{"formula": "amorphous Al3O3N with one added Ti atom", "case": "EF halfway between the valence and conduction band edges", "xc": "DD-PBE0 on r2SCAN geometries", "remark": "not checked against measurements; a learned potential made the glass", "preferred charge state [e]": 3}
{"formula": "sublimation 1/2 Ba2(C9H19N4)4(s) → BaC18H38N8(g) (C9H19N4 has SMILES CC(=CC(C)=NN(C)C)[N-]N(C)C)", "case": "molecular crystal, space group P-1, Z = 1 in the primitive cell", "xc": "rev-vdW-DF2", "remark": "this method missed its lab check on differences between like compounds; this functional's sublimation energies depend on the pseudopotentials", "electronic sublimation energy (no vibrational corrections) [kJ/mol]": 192.6, "latent heat of sublimation at 298 K [kJ/mol]": 186.0}